{"compound": "the reaction H2O* + I* → HI* + OH* on Al/Ni-terminated NiAl(110)", "method": "harmonic transition-state theory on optB88-vdW//rev-vdW-DF2", "remark": "the same calculation in rev-vdW-DF2 missed its lab check on barriers", "log10(kf/s⁻¹) at 200 °C, per site at unit coverages": 2.0, "log10(kf/s⁻¹) at 300 °C, per site at unit coverages": 3.7, "log10(kf/s⁻¹) at 400 °C, per site at unit coverages": 4.9, "log10 of the site-normalized backward rate constant in s⁻¹ at unit coverages, 300 °C": 9.8}
{"compound": "amorphous Si3N4 with 4.3 NH2 and 4.3 NH per nm², carrying the product of N-H* + Ru(C6H6)(chd) → N-Ru(C6H6)(chd·H)*", "system": "reaction Ru(C6H6)(chd·H)* + H2 → Ru(chd·H)(H2)* + C6H6 (with the co-reactant's H-H bond parted), 1.16 nm² slab cell, gas phase at 10 Pa", "method": "transition-state theory on ωB97M-V//r²SCAN+rVV10", "remark": "not checked against measurements; a lower path may exist; its edge-sharing tetrahedra may be unusually reactive; one patch of a glass that a learned potential made; the precursor's own reaction is doubtful; the slab has a lower form", "log10 of the site-normalized net reaction rate in s⁻¹ at 150 °C, with competing channels neglected": -1.9, "log10 of the site-normalized net reaction rate in s⁻¹ at 250 °C, with competing channels neglected": -0.9, "log10 of the site-normalized net reaction rate in s⁻¹ at 350 °C, with competing channels neglected": -0.2, "log10 of the site-normalized net reaction rate in s⁻¹ at 450 °C, with competing channels neglected": 0.3}
{"compound": "HfCl4 adsorbed on silicon (100)-(2×1) with one OH and one H on every dimer, the OH groups lined up on the same side of the row", "system": "molecular adsorption, coverage 0.85 nm⁻²", "method": "CCSD(T)-corrected RPA+rSE//r²SCAN+rVV10", "remark": "not checked against measurements", "adsorbate binding energy Eb (more negative = stronger binding) [eV]": -1.33}
{"compound": "heavily antimony-doped 4H-SiC (P6_3mc) with 1.56% silicon-site substitution (7.6×10²⁰ cm⁻³)", "system": "periodic array of neutral dopants, site beside 4 C (hexagonal), at the undoped r2SCAN lattice, site symmetry 3m", "method": "r²SCAN", "remark": "not checked against measurements; another form is close in energy, and other methods may prefer it", "c-axis strain εc for an unconstrained cell [%]": 0.254, "basal-plane strain upon cell relaxation [%]": 0.233, "ratio of linear lattice strain to dopant concentration, ε/N [Å³]": 3.18, "computed lattice-strain contribution to the doping-induced band gap change [eV]": -0.001}
{"compound": "AlF3 + SiCl4 → AlClF2 + SiCl3F (gas-phase ligand exchange)", "method": "PW6B95-D3(BJ)//ωB97X-D3(BJ)", "remark": "not checked against measurements", "enthalpy of reaction at 298 K [kJ mol⁻¹]": -27.9}
{"compound": "an isolated pair of neutral H and Ti atoms", "system": "lowest electronic state found, head-on collision, by centre-of-mass energy", "method": "scalar-relativistic LDA", "remark": "not checked against measurements", "distance of closest approach at 1000 eV [Å]": 0.1411, "distance of closest approach at 3000 eV [Å]": 0.0678}
{"compound": "hydroxylated α-cristobalite SiO2(101) with 4.9 single silanols per nm²", "system": "reaction O-SiPh(OMe)2* + H → O-SiPh(OMe)* + MeOH (ligand's removal by a hydrogen atom; following O-H* + SiPh(OMe)3 → O-SiPh(OMe)2* + MeOH; the grafted Si is bonded to one O of the surface), 1.63 nm² slab cell", "method": "RPBE//r²SCAN+rVV10", "remark": "not checked against measurements", "reaction energy after desorption of the gaseous product, relative to the separated reactants [eV]": 0.61}
{"compound": "gas-phase reaction Rh(hfac)(CO)2 → Rh(hfac)(CO) + CO", "system": "hfac: hexafluoroacetylacetonate", "method": "a collision-limit estimate on PBE0-D3(BJ) with Lindemann falloff", "remark": "not checked against measurements", "upper bound on the rate constant as log10(k/s⁻¹), 300 °C, 100 Pa N2": -2.2}
{"compound": "gas-phase ion-pair formation e⁻ + SiMe3I → SiMe3⁺ + I⁻ + e⁻", "method": "B2GP-PLYP-D3(BJ)//ωB97X-D3(BJ)", "remark": "not checked against measurements", "thermochemical reaction threshold ΔE(0 K) [eV]": 6.76}
{"compound": "gas-phase reaction RuCp2 + Si(NH2)4 → Ru(NHSi(NH2)3)Cp + CpH", "system": "second reactant: a molecular model of an amino group; surface modeled: silicon nitride", "method": "ωB97X-D3(BJ)", "remark": "the new group bends back onto the metal, which a surface may not allow", "change in entropy from reactants to products at 298 K and 1 bar [J/(mol K)]": 43.2, "ΣZPE(products) − ΣZPE(reactants) [kJ mol⁻¹]": -3.2}
{"compound": "chlorinated monoclinic HfO2(-111), with 9.2 Cl per nm²", "system": "reaction Hf* + 4 Cl* + Hacac(g) → Hf vacancy + HfCl3(acac)(g) + HCl(g) at a top Hf atom (originally bonded to 4 O and 3 Cl), 1.31 nm² cell", "method": "rev-vdW-DF2//r²SCAN+rVV10", "remark": "r2SCAN+rVV10 missed its lab check on which materials etch; includes the strain of a crowded layer; may include a rearrangement of the surface", "energy change of the overall reaction per etched atom [eV]": 0.44}
{"compound": "wurtzite ZnO", "space_group": "P63mc", "system": "vacancy of O, charge +1, spin 1/2, about C3v symmetry, nucleus: Zn with 4 O at 1.96 to 2.01 Å, 5.26 Å from the atom with the most spin, mean of 3 alike", "method": "DD-PBE0 on HSE06 geometries", "remark": "this charge is never the stable one", "⁶⁷Zn quadrupolar coupling constant CQ [MHz]": 8.00, "net spin within the atom's Voronoi cell [electrons]": 0.002}